Calculated properties

Calculations on tetragonal GaTi$_2$Hf (P4/mmm) with PET-MAD-S 1.6 (machine-learned potential) yield a lowest zone-center optical phonon frequency (negative if imaginary) of 145.8 cm^-1.

Calculations on monoclinic Al$_2$Ga$_2$Te$_3$Se$_3$ (Cm) (in the unit cell of Ga$_2$Al$_2$Te$_3$S$_3$) with rVV10 yield a lowest zone-center optical phonon frequency (negative if imaginary) of 37.36 cm^-1.

With PBEsol, we obtain for cubic HgKNaTe (F$\bar{4}$3m) a lowest zone-center optical phonon frequency (negative if imaginary) of 44.95 cm^-1, an average high-frequency dielectric constant of 8.345, a long-wavelength index of refraction (isotropic average) of 2.889 and a birefringence Δn (n$_e$ − n$_o$) of 0.000.

With PET-OMat-S (machine-learned potential), we obtain for cubic FeRuZrSc (F$\bar{4}$3m) ((001) plane strained biaxially by -2.25%) a lowest zone-center optical phonon frequency (negative if imaginary) of 173.1 cm^-1.